Computed values

Compound; Symmetry; Theory; Result
monoclinic Li4AlGa3O8; C2; DFT (PBEsol); average volume per atom 11.2 Å³ per atom
beta-GaS; P63/mmc; revPBE+D3(BJ); electron band mass 0.56 mₑ
anti-ThCr2Si2-type La2BiO2; -; DFT (r2SCAN); average DOS within approximately ±0.4 eV of the Fermi level 0.162 states/eV per atom
monoclinic Al5InGa2P2As6; Pm; PET-OMat-S (machine-learned potential); K_0 66 GPa